DFT (r2SCAN) gives AgAsIn3SbSe2 (space group Pm, no. 6) (2 + 2 superlattice) a mean distance from Sb to its 4 nearest neighbours of 2.789 Å and a mean distance from As to its 4 nearest neighbours of 2.658 Å.

hybrid DFT (HSE06) predicts that ordered AlSb0.5As0.5 (space group Cmmm, no. 65) (1 + 1 superlattice) has a mean distance from Sb to its 4 nearest neighbours of 2.657 Å.

hybrid DFT (HSE06) gives Mg2Sn2SbPAs2 (space group P1) (2 + 2 superlattice) a mean distance from Sb to its 4 nearest neighbours of 2.775 Å.

DFT (r2SCAN) predicts that BiCd2In2SbSe2 (space group Pm, no. 6) (1 + 1 superlattice) has a mean distance from Sb to its 4 nearest neighbours of 2.800 Å and a mean distance from Bi to its 4 nearest neighbours of 2.850 Å.